Calculations on triclinic KNa2TiF6 in P1, no. 1 with r2SCAN+U shifted to the HSE06 gap yield a direct absorption edge (α = 1 μm⁻¹) of 7.95 eV, a calculated absorption onset relative to the band gap of 4.55 eV, a direct absorption edge (α = 10 μm⁻¹) of 8.31 eV, a direct absorption coefficient at 589 nm of 0.00 per μm and an ideal solar conversion efficiency of a 0.5 micron thick PV cell without phonon-assisted absorption of 0.1 %. With DFT-r2SCAN, we obtain for Sr4AgZn in P4/mmm a D(EF) of 0.93 per eV per atom.